{"compound": "Er2Ni2In", "space_group": "P4/mbm", "method": "r²SCAN", "formation energy from the elements [eV/atom]": -0.55}
{"compound": "L12 Pt3Sn", "space_group": "No. 221", "method": "r²SCAN", "ρ [g/cm3]": 17.92, "energy relative to competing phases [meV per atom]": -48, "cohesion energy [eV/atom]": 5.47, "N(EF) [per eV per atom]": 0.30}
{"compound": "TiNbV", "space_group": "P4/nmm", "method": "r²SCAN", "net magnetization [Bohr magnetons per atom]": 0.00}
{"compound": "YAg2", "space_group": "No. 139", "method": "r²SCAN", "average volume per atom [Å3/atom]": 21.2}